Computed values

When SrAg3Zn2 (Cmcm) is calculated with r²SCAN, the rigidity modulus is 19.7 GPa, the elastic modulus (E) is 53.3 GPa, the ν is 0.35, the crystal density is 7.17 g/cm^3, the bulk modulus of elasticity is 58.9 GPa and the A^U is 0.61.

When Li<sub>5</sub>Ca<sub>7</sub>Sn<sub>11</sub> (#63) is calculated with r²SCAN, the Ca 3d partial density of states at the Fermi level per eV per Ca atom is 0.21, the Sn 5s partial density of states at the Fermi level per eV per Sn atom is 0.018 and the Sn 5p partial density of states at the Fermi level per eV per Sn atom is 0.42.